Simulation summary

According to r2SCAN, CuHg2AlTe4 (Cm) has a hole mass (harmonic mean over directions) of 0.133 m_e.
At the r2SCAN level, Ga3InP3Sb (Amm2) shows a mean electron mass of 0.10 electron masses.
At the PBEsol level, LiPr2O3H (Immm) shows an energy of formation of -2.59 eV per atom.
According to evGW0@r2SCAN, SrZrO3 (strontium zirconium oxide) (Pnma) (-1% biaxial strain in the (001) plane) has a calculated smallest direct gap of 5.741 eV.